Computed values

TiSiCO6 (space group P2) by PBEsol (remark: doubtful: the cell and its end members may not have kept one structure) => excess enthalpy over a mechanical mixture of C222 TiSi₂O₆ and C222 TiC₂O₆ -1.697 meV/atom